DD-r2SCAN predicts that palladium at the indium position (Pd_In) in zinc blende InP (overall spin moment 2 μB when the defect charge is +1, 3 μB when it is 0) (remark: the same atoms are lower as another defect; the spin is unsure) has a configuration-coordinate difference ΔQ between the q = +1 and q = 0 equilibrium geometries of 1.69 amu^½ Å and a max. atomic displacement, +1/0 of 0.08 Å.

r2SCAN+rVV10 predicts that Zr(NEtMe)4 adsorbed on fluorinated bixbyite In2O3(111), with 3.4 bridging F per nm² (coverage 0.56 per nm², intact) (remark: not checked against measurements; a bond of the surface opens) has a ΔE_ads (negative means binding) of -2.89 eV.

r2SCAN predicts that zinc at the aluminum position paired with lanthanum at the aluminum position (Zn_Al–La_Al) in corundum (Al2O3) (defect charge of -1) has a mean QTAIM charge q(O) of 2 atoms 3.0 Å from the centre of the defect of -1.63 e, a mean QTAIM charge q(O) of 2 atoms 3.4 Å from the centre of the defect of -1.59 e, a QTAIM charge of a single O atom 3.6 Å away from the defect centre of -1.64 e, a QTAIM charge of a single O atom 4.0 Å away from the defect centre of -1.64 e and a QTAIM charge of a single Al atom 4.1 Å away from the defect centre of 2.52 e.

r2SCAN ΔSCF on r2SCAN+rVV10 geometries predicts that a C atom (bonded to 3 H and N; one of 4 alike) of intact adsorbed W(NtBu)2(NMe2)2 on bare β-Si3N4(0001) (coverage 0.67 per nm²) (remark: not checked against measurements; the surface is metastable, as it has a lower form; partly dissociated, with a bond stretched by over 18%) has a C 1s XPS binding-energy shift relative to the C with 3 H neighbours and one N neighbour in gas-phase W(NtBu)2(NMe2)2 of 0.17 eV, an initial-state part of the C 1s shift (relative to C bonded to 3 H and N in gaseous W(NtBu)2(NMe2)2) of 1.32 eV and a final-state (screening) part of the C 1s shift (relative to C bonded to 3 H and N in gaseous W(NtBu)2(NMe2)2) of -1.15 eV.

PBEsol on HSE06 geometries gives the beryllium interstitial paired with manganese at the gallium position (Be_i–Mn_Ga) in wurtzite GaN in P6_3mc, #186 (charge +2, spin 2, about Cs symmetry, nucleus: Ga with 4 N at 1.94 to 1.98 Å, 3.22 Å from the atom with the most spin) (remark: the isotropic part lacks core polarization) a ⁶⁹Ga isotropic hyperfine coupling of 20.7 MHz and a Ga-69 dipolar hyperfine constant A_dip (A∥ = A_iso + 2A_dip) of 1.12 MHz.

DD-RSH-CAM gives yttrium at the zinc position (Y_Zn) in zinc blende ZnS in F-43m, #216 a d_NN(Y–S) at q = +1 of 2.54 Å, an yttrium displacement from the lattice site in the +1 charge state of 0.11 Å, a d_NN(Y–S) at q = 0 of 2.55 Å, an yttrium displacement from the lattice site in the 0 charge state of 0.38 Å, a d_NN(Y–S) at q = -1 of 2.55 Å and an yttrium displacement from the lattice site in the -1 charge state of 0.22 Å.

ωB97X-D3(BJ) predicts that the gas-phase reaction SiF4 + (CH3)3CNH2 → SiF3NHC(CH3)3 + HF has a first reactant's reacting Si–F bond length of 1.57 Å, a first-reactant Mayer bond order for the Si–F bond that undergoes reaction of 1.20, a net charge on the Si atom in reactant 1 by Hirshfeld partitioning of 0.69 e, a d(H–N) of the reacting bond in the second reactant of 1.02 Å and a Mayer bond order of the reacting H-N bond in the second reactant of 0.99.

HSE06 on r2SCAN geometries predicts that an O atom (bonded to 2 Ga and 1 Zn; 3.79 Å from the defect) at an O vacancy (charge 0; the missing O was bonded to 2 Ga and 1 Zn; nearest metals Ga at 1.4 Å, Zn at 1.7 Å, Ga at 1.8 Å, Zn at 3.3 Å and Ga at 3.5 Å) in amorphous Ga-Zn oxide (Ga:Zn = 2:1) (remark: such values missed their lab check; a learned potential made the glass) has a NQCC C_Q for ¹⁷O of 5.55 MHz.

PBEsol on r2SCAN+rVV10 geometries gives a freestanding (111)-oriented ZrO2 thin film 6 cation layers thick, cut from the ferroelectric orthorhombic Pca2_1 phase (c polar, 92 Å² 1×2 cell, 2 × (OH⁻ on the P+ surface, H⁺ on the P− surface), 2 La replacing Zr in the outermost cation layer at P+, 1 oxygen vacancy per cell) (remark: not checked against measurements) a La dopant formation energy with hexagonal La2O3 as source and monoclinic ZrO2 as sink of -1.475 eV per La.

r2SCAN+rVV10 + harmonic transition-state theory on rescaled rev-vdW-DF2 geometries and vibrations predicts that outward diffusion of N at the Ru(10-10) surface (the most weakly bound atom of an adsorbed layer of 10.1 N atoms/nm² (7 per cell), with the others left on the surface, from its most stable site 2.15 to 4.3 Å deep to that up to 2.15 Å deep) (remark: not checked against measurements; the saddle leads to a state with another adatom moved) has a decadic logarithm of the 200 °C rate coefficient in s⁻¹ of 0.8, a decadic logarithm of the 300 °C rate coefficient in s⁻¹ of 2.9 and a decadic logarithm of the 400 °C rate coefficient in s⁻¹ of 4.4.

G0W0@ωB97X-D3(BJ)//ωB97X-D3(BJ) gives gaseous Rh(OAc)3 (name: tris(acetato)rhodium) (remark: not checked against measurements) an E_B of occupied level 13 (numbered from the HOMO, degenerate levels grouped) of 16.5 eV, an E_B of occupied level 14 (numbered from the HOMO, degenerate levels grouped) of 16.9 eV, an E_B of occupied level 15 (numbered from the HOMO, degenerate levels grouped) of 18.5 eV, an E_B of occupied level 16 (numbered from the HOMO, degenerate levels grouped) of 24.4 eV, an E_B of occupied level 17 (numbered from the HOMO, degenerate levels grouped) of 30.3 eV and an E_B of occupied level 18 (numbered from the HOMO, degenerate levels grouped) of 33.5 eV.

r2SCAN+rVV10 predicts that SiHMe3 adsorbed on fluorinated anatase TiO2(101), with 5.2 terminal F and 5.2 bridging F per nm² (not dissociated, surface concentration 0.86E14 cm-2) (remark: at best metastable, as a reacted form is lower in r2SCAN+rVV10) has a smallest interatomic distance between non-bonded adsorbate H and surface Ti atoms of 3.12 Å.

r2SCAN predicts that an oxygen vacancy paired with germanium at the lanthanum position (V_O–Ge_La) in hexagonal La2O3 (charge -1, on the O site with 4 La at 2.37 to 2.45 Å, atom: O with 1 Ge at 2.08 Å and 5 La at 2.60 to 2.92 Å, 2.1 Å from the defect) has a ground-state Bader charge of O of -1.39 e and a defect-induced change in the Bader charge on oxygen of 0.05 e.

optB88-vdW//rev-vdW-DF2 predicts that the reaction Ni(tmeda)Cl2* + Al* → Ni(tmeda)Cl* + AlCl* on Al-terminated NiAl(100) (tmeda: tetramethylethylenediamine) (remark: the same calculation in rev-vdW-DF2 missed its lab check; the barrier may be too low, as DFT didn't follow the whole path; the barrier may be far too high, as the path may not begin at the reactant's lowest pose) has a reaction barrier referenced to the separately adsorbed reactants of 1.14 eV.

PBE0-D3(BJ)//ωB97X-D3(BJ) predicts that the gas-phase dissociative ionization e⁻ + ScCl3(PMe3) → ScCl2(PMe3) + Cl⁺ + 2 e⁻ (remark: not checked against measurements) has a thermochemical threshold E_th(0 K) of 18.35 eV.

r2SCAN predicts that zinc and hafnium co-doped Al0.67Sc0.33N, rocksalt phase, at 8.33% and 8.33% of the cation sites, respectively (fully relaxed, single Al24Sc16Hf4Zn4N48 SQS) (remark: not checked against measurements) has a lattice parameter a of 4.292 Å.